Computed values

formula & theory & high-frequency dielectric constant (HSE06) \\
\hline
Gd$_{3}$Ga$_{5}$O$_{12}$ garnet & HSE06, on the structure from r2SCAN & 3.75 \\